Formula, Symmetry, System, Functional, Surface energy per unit area [J m-2]
SnAs, I4mm, "(100) surface, 4.0 Å film", DFT-PBEsol, 0.57
La₃NiSi₃, "Imm2, orthorhombic", "(010) slab, 4.3 Å film", DFT-PBEsol, 1.32